Compound	Case	Theory	Remark	Average Born effective charge of Ca [e]	Average Born effective charge of Hf [e]	Average Born effective charge of O [e]
tetragonal P42/nmc phase of HfO2 with Ca on 3.12% of the cation sublattice, 1.56% of O sites vacant for charge compensation and a further 3.12% vacant without compensation	stress-free, one quasi-random Hf31CaO61 cell	r²SCAN+rVV10	the tetragonal cell is distorted, and is tetragonal only on average	2.64	5.10	-2.63